Calculated properties

monoclinic K<sub>2</sub>Ni<sub>2</sub>TeO<sub>6</sub> in C2/m, no. 12 by r2SCAN+U -> energy above the convex hull 0.0 meV/atom, theoretical density 4.67 g cm⁻³, formation energy E<sub>f</sub> calculated with spin–orbit coupling (SOC) -1.523 eV/atom
Sr2Ca7 in P-62m by r2SCAN meta-GGA -> resistivity–mean free path product along the worst axis 26.0 ×10⁻¹⁶ Ω m², current spin polarization 4 %
monoclinic C<sub>10</sub>H<sub>16</sub>Cl<sub>2</sub>N<sub>4</sub> in C2/c, no. 15 by r2SCAN+rVV10 -> shear modulus 6.0 GPa, Young's modulus (Y) 15.8 GPa, negative ratio of transverse to axial strain 0.32, theoretical density 1.44 g cm⁻³, B 13.5 GPa, universal anisotropy 2.9
rhombohedral SrHfO<sub>3</sub> in R-3, no. 148 by r2SCAN meta-GGA -> Hf 5d PDOS per atom integrated over occupied states 1.7, barycentre of the filled part of the Hf 5d band referenced to the valence band edge E<sub>v</sub> -2.48 eV, O 2p PDOS per atom integrated over occupied states 5.1, barycentre of the filled part of the O 2p band referenced to the valence band edge E<sub>v</sub> -1.49 eV
rhombohedral Sc<sub>4</sub>Pd<sub>2</sub>AuGa in R-3m, no. 166 by r2SCAN meta-GGA -> interband ε<sub>2</sub> at 3 eV 6.7, interband ε<sub>2</sub> at 5 eV 12
Rb2LiBP2 in C2/m by r2SCAN+rVV10 shifted to the HSE06 gap -> real part of the refractive index for E ∥ b at 589 nm 2.12, refractive index (589 nm, 42° from c) 2.64, RI at 589 nm (vibration direction 14° from a) 2.80
tetragonal BaAc<sub>2</sub>MnS<sub>5</sub> in I4/mcm, no. 140 by r2SCAN+rVV10 -> calculated electronic band gap 1.89 eV
orthorhombic Zn<sub>3</sub>Al<sub>2</sub> in Fddd, no. 70 by r2SCAN meta-GGA -> Zn 3d PDOS per atom integrated over occupied states 10, occupied Zn 3d band center relative to the Fermi level -7.90 eV, Al 3p PDOS per atom integrated over occupied states 2.9, occupied Al 3p band center relative to the Fermi level -4.12 eV